Calculated properties

CaPd2Ge2 in I4/mmm, no. 139, substitutional As impurity at the Ge site, 1-in-10 replacement; r²SCAN; DOS near E_F (about ±0.4 eV) 0.488 states/eV per atom
La5YO9 in R3, no. 146, neutral O vacancy defect (site 5 of 5), calculated in a cell of 30 atoms; GGA-PBEsol; mean outward displacement of first-shell atoms from the defect site 0.064 Å; displacement d_max of the most displaced host atom 0.162 Å
magnesium monosulfide (MgS) in P63mc, no. 186; GGA-PBEsol; length of lattice vector a 4.001 Å; unit-cell edge length c 26.01 Å
Ti2VC3 in Immm, no. 71, (001) surface, 9.0 Å thick film; r²SCAN; DOS near E_F (about ±0.2 eV) 0.399 states/eV per atom
D019 Fe3Ge in P63/mmc, (0001) surface, 4.2 Å film; GGA-PBE; DOS near E_F (about ±0.2 eV) 1.015 states/eV per atom; spin polarization near the Fermi level -42.19 %; highest spin moment of any atom 2.241 μ_B
MnSbSe3, isolated sheet; HSEsol (remark: not the ground state); highest spin moment of any atom 3.843 μ_B
1T-iridium ditelluride, isolated sheet, 2 layers thick; GGA-PBE; DOS near E_F (about ±0.2 eV) 0.718 states/eV per atom
A15 triniobium aluminide; WC; DOS near E_F (about ±0.4 eV) 1.313 states/eV per atom
ZrSi3O8 in P3, neutral O vacancy (site 4 of 4), 36-atom cell; GGA-PBEsol; mean outward displacement of first-shell atoms from the defect site -0.256 Å; displacement d_max of the most displaced host atom 0.303 Å
YIrAl in Imma, no. 74; SevenNet-l3i5 (machine-learned potential); formation energy from the elements -0.89 eV atom⁻¹
VWSi4 in Cmmm, (100) surface, 11.2 Å film; r²SCAN; E_vac − E_F 4.13 eV
CaCl2-type calcium dibromide in Pnnm, no. 58, (001) surface, 8.6 Å thick film; GGA-PBEsol; ionization potential 6.81 eV
Co2AsSb in Cm, (010) surface, 11.0 Å film; GGA-PBEsol; surface energy 1.37 J m⁻²
TiIrO4 in Cmmm, no. 65, (100) surface, 12.8 Å thick film; GGA-PBEsol; surface energy 1.44 J m⁻²
Sc2CSe in P3m1, no. 156, (11-20) surface, 3.8 Å thick film; GGA-PBE; EA 3.73 eV
Te2Se in C2, no. 5, (100) surface, 10.8 Å thick film; GGA-PBEsol; surface energy 0.22 J m⁻²
MgZn, (100) film, about 8 Å thick ({11-20} on the underlying hexagonal axes); AM05; computed VBM–CBM gap 0.00 eV
titanium(IV) oxide(B), (100) surface, 11.7 Å thick film; SCAN; EA 4.64 eV; vs experiment: TiO2 (phase not stated): electron affinity 4.2 eV (approximate, solar cell photoanode)
CsLuS2 in R-3m, (11-20) surface, 8.1 Å film; GGA-PBEsol; ionization potential 3.96 eV
ThCr2Si2-type BaRu2As2 in I4/mmm, no. 139, neutral Ba vacancy defect, relative to the pure elements, supercell of 25 atoms; r²SCAN (remark: doubtful: it includes the strain energy of another functional's geometry); formation energy 3.43 eV
Ti4ZnSiC2 in P-6m2, no. 187, neutral Ti vacancy defect (site 2 of 2), calculated in a cell of 32 atoms; GGA-PBE; DOS near E_F (about ±0.4 eV) 0.507 states/eV per atom
CsNaPdI2Br4 in I-4m2, no. 119; rev-vdW-DF2 (remark: doubtful: the cell and its end members may not have kept one structure); alloy formation enthalpy from the I4/mmm parent compounds Cs2PdI2Br4 and Na2PdI2Br4 4.207 meV per atom
trigermanium tetranitride (Ge3N4) in I-43d, no. 220, substitutional O impurity at the N site, 1-in-16 replacement; GGA-PBE (remark: doubtful); substitution energy -0.83 eV
PdCd3, (111) thin film, thickness ≈ 7 Å; WC; DOS near E_F (about ±0.2 eV) 0.446 states/eV per atom